First-principles data

Calculations on Ba2SrGa3 (P-1) with r²SCAN yield a density of 4.190 g/cm³, a mean distance to the nearest neighbour of 2.995 Å, a lattice constant a of 7.641 Å, a lattice constant b of 7.659 Å, a lattice constant c of 9.224 Å and a mean distance from Ba to its 6 nearest neighbours of 3.503 Å.
Calculations on Zn2BeS2Se (I-4m2) with r²SCAN yield a density of 4.177 g/cm³, a mean distance to the nearest neighbour of 2.266 Å, a lattice constant a of 3.740 Å, a lattice constant c of 16.08 Å and a mean distance from the Be site to its 4 nearest neighbours of 2.177 Å.
Calculations on GaInCs2Se4 (C2) with r²SCAN yield a density of 4.325 g/cm³, a mean distance to the nearest neighbour of 2.790 Å, a lattice constant a of 7.960 Å, a lattice constant b of 12.60 Å, a lattice constant c of 6.433 Å and a β of the conventional cell of 114.2 °.
Calculations on In4BN2Sb3 (R3m) with r²SCAN yield a density of 6.289 g/cm³, a mean distance to the nearest neighbour of 2.282 Å, a lattice constant a of 3.425 Å, a lattice constant c of 67.33 Å and a mean distance from the B site to its first shell of neighbours of 1.438 Å.
With r2SCAN+D3(BJ), we obtain for Ga3In3Se2STe3 (P1) a density of 5.392 g/cm³, a mean distance to the nearest neighbour of 2.529 Å, a lattice constant a of 6.788 Å, a lattice constant b of 6.796 Å, a lattice constant c of 8.195 Å and a mean distance from Se to its 3 nearest neighbours of 2.616 Å.
Calculations on CSi3 (P-3m1) with r²SCAN yield a density of 2.716 g/cm³, a mean distance to the nearest neighbour of 2.024 Å, a lattice constant a of 3.404 Å, a lattice constant c of 11.73 Å and a mean distance from the C site to its 4 nearest neighbours of 2.009 Å.
With r²SCAN, we obtain for Pb5Sn3Rh4 (P-43m) (ε_[110] = +2.4%, uniaxial) a density of 10.74 g/cm³, a mean distance to the nearest neighbour of 2.792 Å, a shortest distance from Pb to its first shell of neighbours of 2.748 Å, a longest distance from Pb to its first shell of neighbours of 3.301 Å and a mean transverse strain of -1.007 %.
Calculations on Ag2BaO2 (I41/amd) with r²SCAN yield a density of 6.898 g/cm³, a mean distance to the nearest neighbour of 2.178 Å, a lattice constant a of 5.856 Å, a lattice constant c of 10.81 Å and a mean distance from the Ag site to its 2 nearest neighbours of 2.077 Å.
With r²SCAN, we obtain for V2Hg2O7 (C2/m) a density of 6.275 g/cm³, a mean distance to the nearest neighbour of 1.812 Å, a lattice constant a of 7.291 Å, a lattice constant c of 5.040 Å, a β of the conventional cell of 103.6 ° and a mean distance from the Hg site to its 6 nearest neighbours of 2.369 Å.
With HSE, we obtain for Au4Mg2Se3S5 (P1) a density of 7.165 g/cm³, a mean distance to the nearest neighbour of 2.411 Å, a lattice constant a of 6.820 Å, a lattice constant b of 6.832 Å, a lattice constant c of 7.730 Å and a mean distance from Se to its 2 nearest neighbours of 2.472 Å.
Calculations on InSr2NaI5Br (P1) with r²SCAN yield a density of 3.891 g/cm³, a mean distance to the nearest neighbour of 3.179 Å, a lattice constant a of 8.181 Å, a lattice constant b of 8.286 Å, a lattice constant c of 8.684 Å and a mean distance from Br to its 4 nearest neighbours of 3.152 Å.
With r2SCAN+rVV10, we obtain for VW2Se4Te2 (P3m1) a density of 7.993 g/cm³, a mean distance to the nearest neighbour of 2.584 Å, a lattice constant a of 3.380 Å, a lattice constant c of 20.79 Å and a mean distance from the V site to its 6 nearest neighbours of 2.656 Å.
Calculations on In2GaN3 (P3m1) with r²SCAN yield a density of 6.663 g/cm³, a mean distance to the nearest neighbour of 2.047 Å, a lattice constant a of 3.415 Å, a lattice constant c of 16.84 Å and a mean distance from the N site to its 4 nearest neighbours of 2.098 Å.
Calculations on Na2TiSe3 (Imm2) with r²SCAN yield a density of 3.032 g/cm³, a mean distance to the nearest neighbour of 2.526 Å, a lattice constant a of 4.166 Å, a lattice constant b of 13.07 Å, a lattice constant c of 6.656 Å and a mean distance from the Na site to its 4 nearest neighbours of 2.874 Å.
Calculations on AlIn2GaPSb3 (Pm) with r²SCAN yield a density of 5.039 g/cm³, a mean distance to the nearest neighbour of 2.611 Å, a lattice constant a of 7.558 Å, a lattice constant b of 4.376 Å, a lattice constant c of 7.628 Å and a β of the conventional cell of 109.3 °.
Calculations on Zn4HgTe3S2 (P1) with GGA-PBEsol yield a density of 6.007 g/cm³, a mean distance to the nearest neighbour of 2.446 Å, a lattice constant a of 5.866 Å, a lattice constant b of 7.132 Å, a lattice constant c of 7.195 Å and a mean distance from S to its 4 nearest neighbours of 2.379 Å.
Calculations on Nb2Ba2O7 (C2/m) (under 16 GPa pressure) with r²SCAN yield a density of 6.297 g/cm³, a mean distance to the nearest neighbour of 1.959 Å, a shortest distance from O to its first shell of neighbours of 1.814 Å, a longest distance from O to its first shell of neighbours of 2.017 Å and a change in volume of -32.77 %.
Calculations on Zn2AgBa (R3m) with r²SCAN yield a density of 6.090 g/cm³, a mean distance to the nearest neighbour of 2.813 Å, a lattice constant a of 4.512 Å, a lattice constant c of 17.44 Å and a mean distance from the Ag site to its 6 nearest neighbours of 2.701 Å.
Calculations on Fe5Si (Cmmm) with r²SCAN yield a density of 7.347 g/cm³, a mean distance to the nearest neighbour of 2.454 Å, a lattice constant a of 3.902 Å, a lattice constant b of 11.66 Å, a lattice constant c of 3.054 Å and a mean distance from the Si site to its 14 nearest neighbours of 2.628 Å.
Calculations on CdSrOSe (P63mc) with r²SCAN yield a density of 5.299 g/cm³, a mean distance to the nearest neighbour of 2.343 Å, a lattice constant a of 4.127 Å, a lattice constant c of 12.53 Å and a mean distance from the Sr site to its 3 nearest neighbours of 2.475 Å.
Calculations on AlZnPdRh (P4mm) with r²SCAN yield a density of 9.213 g/cm³, a mean distance to the nearest neighbour of 2.582 Å, a lattice constant a of 3.021 Å, a lattice constant c of 5.957 Å and a mean distance from the Al site to its 14 nearest neighbours of 2.766 Å.
With GGA-PBEsol, we obtain for MoGdN3 (Cmcm) a density of 7.243 g/cm³, a mean distance to the nearest neighbour of 1.950 Å, a lattice constant a of 3.445 Å, a lattice constant b of 13.06 Å, a lattice constant c of 6.017 Å and a mean distance from the Gd site to its 5 nearest neighbours of 2.402 Å.
Calculations on Pt3Mo (I4/mmm) with r²SCAN yield a density of 18.65 g/cm³, a mean distance to the nearest neighbour of 2.743 Å, a lattice constant a of 3.879 Å, a lattice constant c of 8.062 Å and a mean distance from the Mo site to its 12 nearest neighbours of 2.779 Å.
Calculations on FeCs2F5 (P4/mmm) with HSE yield a density of 3.841 g/cm³, a mean distance to the nearest neighbour of 2.233 Å, a lattice constant a of 6.676 Å, a lattice constant c of 4.041 Å and a mean distance from the Fe site to its 4 nearest neighbours of 1.914 Å.